First-principles data

At the vdW-DF2 level, a neutral Ir-on-Ge antisite (site 1 of 2) in SrLaIr4Ge4 (P4/mmm) (30-atom cell, from the pure elements) (remark: doubtful: it includes the strain energy of another functional's geometry) shows a formation energy E_f of 0.14 eV. At the hybrid DFT (HSE06) level, a neutral niobium monovacancy (V_Nb) (site 3 of 3) in Nb7Ru (I4/mmm) (32-site supercell, μ_Nb at the Nb-rich limit) (remark: doubtful: it includes the strain energy of another functional's geometry) shows a formation energy E_f of 3.78 eV. At the vdW-DF2 level, neutral antisite silicon on the gold sublattice (Si_Au) in AuCuSi2 (P2/m) (pure-element reservoirs, 32-atom supercell) (remark: doubtful: it includes the strain energy of another functional's geometry) shows a formation energy E_f of 1.12 eV. At the DFT (PBEsol) level, a neutral interstitial carbon atom (C_i) in Hf6VSb2 (P31m) (pure-element reservoirs, 27-atom supercell) shows a formation energy E_f of -0.81 eV. At the PET-MAD-S 1.6 (machine-learned potential) level, a neutral antimony monovacancy (V_Sb) in BaPd2SnSb (P4/nmm) (pure-element reservoirs, 30-atom supercell) shows a formation energy E_f of 2.64 eV. According to DFT (PBEsol), neutral antisite germanium on the silicon sublattice (Ge_Si) in Ba2CuGeSi2 (Fmmm) (pure-element reservoirs, 24-atom supercell) has a formation energy E_f of -0.15 eV. According to DFT (r2SCAN), a neutral N vacancy (site 4 of 4) in SrMg3SnN4 (Cm) (27-atom cell, from the pure elements) has a formation energy E_f of 2.89 eV. According to DFT (PBEsol), a neutral Ba vacancy in BaCoS2O8 (R-3) (48-atom cell, from the pure elements) has a formation energy E_f of 7.55 eV. According to MACE-MPA-0 (machine-learned potential), a neutral silver monovacancy (V_Ag) in NiAgAl3 (P3m1) (pure-element reservoirs, 45-atom supercell) has a formation energy E_f of 0.48 eV. At the r2SCAN+D3(BJ) level, a neutral Zr vacancy (site 4 of 4) in Zr8Ga4CN3 (P-3m1) (48-atom cell, from the pure elements) shows a formation energy E_f of 3.81 eV. According to vdW-DF, a neutral H interstitial in Ti3Nb2 (I4/mmm) (25-atom cell, Nb-rich) (remark: doubtful: it includes the strain energy of another functional's geometry) has a formation energy E_f of -0.32 eV. According to hybrid DFT (HSE06), a neutral phosphorus monovacancy (V_P) (site 1 of 7) in InGa4Al2P7 (R3m) (pure-element reservoirs, 42-atom supercell) (remark: doubtful: it includes the strain energy of another functional's geometry) has a formation energy E_f of 3.69 eV.